{"compound": "Y₅Si₃(0001)/La₂O₂S(0001) interface", "method": "r²SCAN+rVV10", "shortest nearest-neighbor distance across the interface [Å]": 2.20, "interface dipole barrier [eV]": 1.19}
{"compound": "Nb₃N₂", "space_group": "Immm", "method": "r²SCAN+rVV10 with HSE06's edges", "n-type Schottky barrier height on GaN(10−10) (r2SCAN+rVV10 with HSE06 band edges) [eV]": 1.25, "Schottky barrier E_F − E_V at the junction with GaN(10−10) (r2SCAN+rVV10, HSE06-corrected band edges) [eV]": 1.99}
{"compound": "GaAs(100)/ZnGeAs₂(100) interface, lattice match 2", "method": "r²SCAN+rVV10", "work of separation W_sep [J/m^2]": 2.08, "shortest nearest-neighbor distance across the interface [Å]": 2.41, "interface dipole barrier [eV]": 0.169}
{"compound": "lutetium borate", "space_group": "P6₃/m", "method": "DFT (r2SCAN)", "bulk modulus B_0 [GPa]": 174}
{"compound": "TiNb3V8B8C4", "space_group": "Cmmm", "method": "DFT (r2SCAN)", "shear modulus [GPa]": 192, "modulus of elasticity [GPa]": 470}
{"compound": "SrSn(111) deposited on NaF(100)", "method": "r²SCAN+rVV10 with HSE06 band edges", "remark": "this method failed a lab check: a barrier's change between two metals on one substrate", "barrier height Φ_Bn [eV]": 2.50, "barrier height Φ_Bp [eV]": 6.34}
{"compound": "Ta₄NiP", "space_group": "P4/nbm", "method": "DFT (r2SCAN)", "shear modulus [GPa]": 148, "modulus of elasticity [GPa]": 369}
{"compound": "P6/mmm TaB2(10-12) on F-43m BAs(100)", "method": "r²SCAN+rVV10", "shortest nearest-neighbor distance across the interface [Å]": 2.07}
{"compound": "I4/m Zr5Te4(110) on Fm-3m NaBr(100)", "method": "r²SCAN+rVV10", "remark": "this method failed a lab check: work of separation", "work of separation W_sep [J/m^2]": 0.325}
{"compound": "MgAl₂S₄/ZrS₂ vdW heterojunction", "method": "r²SCAN+rVV10", "E_bind [meV/Å^2]": 12.9, "vdW gap width [Å]": 3.36, "interfacial dipole step ΔV [eV]": -0.113}
{"compound": "ScNbO₄(11-1)/AgCu₂PS₄(010) interface", "method": "r²SCAN+rVV10", "work of separation W_sep [J/m^2]": 0.601, "shortest nearest-neighbor distance across the interface [Å]": 2.01, "interface dipole barrier [eV]": -0.206}
{"compound": "Ar(100)/orthorhombic CsPbBr₃(010) interface", "method": "r²SCAN+rVV10", "work of separation W_sep [J/m^2]": 0.117, "shortest nearest-neighbor distance across the interface [Å]": 3.72, "interface dipole barrier [eV]": -0.0717}
{"compound": "fcc Co(111)/MgO(100) interface", "method": "r²SCAN+rVV10", "remark": "this method failed a lab check: work of separation", "work of separation W_sep [J/m^2]": 0.865}
{"compound": "V₂AlC(0001)/V₂C(010) interface", "method": "r²SCAN+rVV10", "work of separation W_sep [J/m^2]": 5.20, "shortest nearest-neighbor distance across the interface [Å]": 2.05, "contact potential difference Φ(film) − Φ(substrate) [eV]": 1.16}
{"compound": "Ta₂Nb₁₀SnC₄P₇", "space_group": "P-6m2", "method": "DFT (r2SCAN)", "bulk modulus B_0 [GPa]": 205}
{"compound": "LiI(100)/Na₃AgO₂(110) stack", "method": "r²SCAN+rVV10 with HSE06 band edges", "valence band offset ΔE_v (positive if lower in the substrate) [eV]": -1.64, "conduction band offset ΔE_c (positive if lower in the substrate) [eV]": 1.03}